formula; symmetry; system; theory; remark; result
monoclinic Cd12Se9TeS2; Cm; -; DFT-PBEsol; -; average volume per atom 28.5 Å³/atom
monoclinic iron nickel silicide FeNiSi2; P2_1; -; DFT-PBE; -; average volume per atom 11.1 Å³/atom
cubic MnAu2Al intermetallic; Fm-3m; -; DFT-PBEsol; -; formation energy per atom -0.22 eV atom⁻¹
ScGeBiTe4; -; neutral Ge antisite on the Te site (next to 3 Bi and 3 Ge) in a sheet, 28 atoms per supercell; DFT-PBEsol; doubtful; work function φ 5.78 eV
triclinic Zn2CdSSe2; P1; -; DFT-r2SCAN; -; average volume per atom 23.5 Å³/atom
(0 1 0) orthorhombic indium aluminum antimonide InAl2Sb3 surface; Imm2; slab thickness = 13.5 Å; DFT-PBE; -; electron affinity (EA) 4.03 eV
Ge4SSe3; -; I incorporated on the S sublattice in a sheet, 1-in-4 replacement; HSE03; doubtful: the step to a band edge, which was taken from another method's bands, may not hold here; calculated ε(lowest unoccupied) − ε(highest occupied) 0.000 eV
monoclinic Ga4TeSe3; Cm; sheet, 1 monolayer; DFT (LDA); doubtful; electron affinity (EA) 4.32 eV
monoclinic gallium aluminum sulfide GaAlS3; C2/m; -; DFT-PBEsol; -; formation energy per atom -0.79 eV atom⁻¹
tetragonal magnesium manganese telluride MgMnTe2; P-4m2; Ca incorporated on the Mg sublattice, 1-in-8 replacement; DFT-HSE06; -; "calculated largest Eg near the Fermi energy 3.244 eV; calculated ε(lowest unoccupied) − ε(highest occupied) 3.244 eV; net magnetic moment of the simulation cell (spin only) 0.000 μB; highest spin magnetic moment among all atomic sites 4.421 μB"
tetragonal barium zirconium hafnium oxide Ba2ZrHfO6; P4/mmm; neutral vacancy on the Ba sublattice, supercell size: 30 atoms, reference: pure elements; MACE-MPA-0 (machine-learned potential); -; defect formation enthalpy ΔHf 7.84 eV
WMoO6; Pmn21; sheet, 2 layers; r²SCAN+rVV10; -; calculated smallest direct gap 2.498 eV
(1 1 0) cubic silver selenide AgSe surface; F-43m; slab thickness = 10.3 Å; DFT-PBEsol; -; near-Fermi-level density of states (DOS, window half-width ≈ 0.2 eV) 0.871 states/eV per atom
monoclinic MoReS3Se; Pm; sheet, 1 monolayer; PBE+D3(BJ); -; formation energy per atom -0.52 eV atom⁻¹
(1 1 0) thortveitite-type In2Si2O7 surface; -; slab thickness = 15.7 Å; DFT-PBE; -; calculated smallest direct gap 2.288 eV
monoclinic yttrium gallium scandium nitride YGaSc3N5; Cm; -; PET-MAD-S 1.6 (machine-learned potential); -; enthalpy of mixing ΔH_mix from the C2/m end members Y2Sc3N5 and Ga2Sc3N5 28.19 meV atom⁻¹
trigonal Ge3Si; P3m1; neutral vacancy on the Ge sublattice (site 6 of 6), in the germanium-rich limit, using a cell of 32 atoms; MS2; doubtful; defect formation enthalpy ΔHf 2.66 eV
orthorhombic tantalum sulfide Ta2S5; Pmmn; -; DFT-PBEsol; -; average volume per atom 25.3 Å³/atom
cubic Rb2SiF6; Fm-3m; O incorporated on the F sublattice, 1-in-24 replacement; DFT-r2SCAN; -; "cell parameter a 8.399 Å; average nearest-neighbor distance at the doped site 1.734 Å; relative variation of the volume per atom 0.522 %"
In2GaAl2P5; Cm; -; DFT-PBE; -; "cell parameter a 13.31 Å; unit-cell edge length b 4.010 Å; c 9.852 Å"
monoclinic Li4H3O3Br; P2_1/m; Co incorporated on the Li sublattice (site 1 of 3), 6.25% Co doping; PBEsol+U; -; "net magnetic moment of the simulation cell (spin only) 2 μB; highest spin magnetic moment among all atomic sites 1.861 μB"
tetragonal Pb3SSeTe; I4mm; -; DFT-PBEsol; -; lowest optical phonon frequency at Γ (imaginary shown as negative) -44.83 cm^-1
TaSe2; P63/mmc; sheet, 2 layers; WC; doubtful: it includes the strain energy of another functional's geometry; cleavage energy Ecl 0.06 J/m^2
(0 1 0) orthorhombic yttrium scandium indium nitride YScInN3 surface; Imm2; slab thickness = 7.1 Å; DFT-PBE; -; valence band maximum below the vacuum level 3.88 eV